First-principles data

## AgCu2SiS4 in I-42m
TM results
electronic DOS in a window of about ±0.2 eV centered on the Fermi energy: 0.771 states/eV per atom

## cesium sodium mercury selenide CsNaHgSe₂ in I-4m2
PET-OMat-S (machine-learned potential) results
remark: without LO-TO splitting
highest-frequency Γ mode without LO–TO splitting: 211 cm⁻¹